Calculated properties

Formula, Symmetry, Case, Method, Remark, Result
tetragonal hafnium(II) hydride, -, "neutral point defect V_H, 24-atom supercell", r²SCAN, -, mean outward NN displacement Δr around the defect -0.030 Å; displacement d_max of the most displaced host atom 0.040 Å
monoclinic CoAl5, P2/m, "neutral point defect Al_Co, biaxially strained by +2% in the (001) plane ({111} in cubic notation), cell of 24 atoms", GGA-PBE, -, mean outward NN displacement Δr around the defect 0.096 Å; displacement d_max of the most displaced host atom 0.169 Å
cubic CuGaAl4O8, F-43m, "neutral point defect V_O (next to 3 Al and 1 Ga), 28-atom supercell", DFT-LDA, -, mean outward NN displacement Δr around the defect -0.029 Å; displacement d_max of the most displaced host atom 0.379 Å
rhombohedral BeGePAs, R3m, "neutral point defect As_Ge, 28-atom supercell", GGA-PBEsol, -, mean outward NN displacement Δr around the defect 0.056 Å; displacement d_max of the most displaced host atom 0.063 Å
orthorhombic TiTaSi4, F222, "neutral point defect Si_Ta, 48-atom supercell", r²SCAN, -, mean outward NN displacement Δr around the defect 0.007 Å; displacement d_max of the most displaced host atom 0.080 Å
O3-type NaCrS2, R-3m, "neutral S vacancy, 28-atom cell", r²SCAN, -, mean outward NN displacement Δr around the defect 0.032 Å; displacement d_max of the most displaced host atom 0.042 Å
Hf3MoC4, R-3m, "neutral C vacancy (next to 6 Hf), 32-atom cell", GGA-PBEsol, -, mean outward NN displacement Δr around the defect 0.068 Å; displacement d_max of the most displaced host atom 0.146 Å
LiAg3O2, Ibam, "neutral Ag vacancy (4-fold site), 24-atom cell", GGA-PBEsol, -, mean outward NN displacement Δr around the defect 0.261 Å; displacement d_max of the most displaced host atom 0.269 Å
monoclinic ordered Hf0.25Zr0.5Ti0.25Si2, Cm, "neutral point defect V_Si (site 2 of 6), 24-atom supercell", GGA-PBE, -, mean outward NN displacement Δr around the defect -0.062 Å; displacement d_max of the most displaced host atom 0.298 Å
rhombohedral ordered Ga0.5Al1.5NAs, R3m, "neutral point defect As_Al (site 3 of 3), 32-atom supercell", GGA-PBEsol, -, mean outward NN displacement Δr around the defect 0.252 Å; displacement d_max of the most displaced host atom 0.253 Å
monoclinic Sc5Al2N7, C2/m, "neutral point defect V_Sc (site 2 of 3), 42-atom supercell", GGA-PBEsol, -, mean outward NN displacement Δr around the defect 0.113 Å; displacement d_max of the most displaced host atom 0.165 Å
hexagonal ordered In0.5Ga0.5Se, P6_3mc, "neutral point defect Ga_In, 32-atom supercell", PBE+D3(BJ), -, mean outward NN displacement Δr around the defect -0.144 Å; displacement d_max of the most displaced host atom 0.170 Å
gamma-trisilicon tetranitride, Fd-3m, "neutral point defect V_Si (6-fold site), 28-atom supercell", GGA-PBE, -, mean outward NN displacement Δr around the defect 0.153 Å; displacement d_max of the most displaced host atom 0.200 Å
zinc-blende InP, F-43m, "neutral P-on-In antisite, 32-atom cell", GGA-PBE, -, mean outward NN displacement Δr around the defect -0.125 Å; displacement d_max of the most displaced host atom 0.125 Å
monoclinic SnPtSSe3, Pm, "neutral point defect Pt_Se (site 3 of 6), 24-atom supercell", rev-vdW-DF2, doubtful: the reference from which the result counts may be unsound, mean outward NN displacement Δr around the defect -0.177 Å
Ga8Te2Se5S, Pm, "neutral Se vacancy (site 2 of 5), 32-atom cell", PBE+D3(BJ), -, mean outward NN displacement Δr around the defect -0.111 Å; displacement d_max of the most displaced host atom 0.450 Å
cadmium gallium oxide spinel, -, "neutral point defect V_Ga, 28-atom supercell", GGA-PBEsol, -, mean outward NN displacement Δr around the defect 0.244 Å; displacement d_max of the most displaced host atom 0.282 Å
InAl2Sb3, P1, "neutral In vacancy (site 1 of 2), 24-atom cell", r²SCAN, -, mean outward NN displacement Δr around the defect -0.192 Å; displacement d_max of the most displaced host atom 0.261 Å
hexagonal TaMo3Se8, P-6m2, "neutral point defect V_Se (site 3 of 4), 36-atom supercell", PBE+D3(BJ), -, mean outward NN displacement Δr around the defect 0.005 Å; displacement d_max of the most displaced host atom 0.070 Å
orthorhombic MoReS2Te2, Imm2, "neutral point defect S_Mo, 24-atom supercell", r²SCAN, -, mean outward NN displacement Δr around the defect -0.175 Å; displacement d_max of the most displaced host atom 0.209 Å
YSc2AlN4, R3m, "neutral N vacancy (next to 3 Sc and 3 Y), 32-atom cell", GGA-PBEsol, -, mean outward NN displacement Δr around the defect 0.052 Å; displacement d_max of the most displaced host atom 0.064 Å
orthorhombic Pt10PbSnSi2, Pmmm, "neutral point defect Sn_Si, 28-atom supercell", GGA-PBEsol, -, mean outward NN displacement Δr around the defect 0.129 Å; displacement d_max of the most displaced host atom 0.150 Å
2H-tungsten(IV) selenide, -, "neutral point defect Se_W, 24-atom supercell", PBE+D3(BJ), -, mean outward NN displacement Δr around the defect 0.077 Å; displacement d_max of the most displaced host atom 0.151 Å
monoclinic HfZr2GeO8, Pm, "neutral point defect V_O (site 4 of 8), 24-atom supercell", GGA-PBEsol, -, mean outward NN displacement Δr around the defect 0.117 Å; displacement d_max of the most displaced host atom 0.854 Å